Calculated properties

MeCpPtMe3 adsorbed on clean Ta(110), non-dissociative adsorption, θ = 0.81 nm⁻² / r2SCAN+rVV10 (remark: partly dissociated, with a bond stretched by over 18%; at best metastable, as a reacted form is lower in r2SCAN+rVV10) / shortest Pt(adsorbate)-Ta(surface) bond length: 2.68 Å / shortest C(adsorbate)-Ta(surface) bond length: 2.43 Å / shortest H(adsorbate)-Ta(surface) bond length: 1.99 Å / largest change in Pt–C bond distance upon adsorption: 1.394 Å / largest change in C–H bond distance upon adsorption: 0.104 Å / largest C-C bond length change, adsorbed minus free molecule: -0.034 Å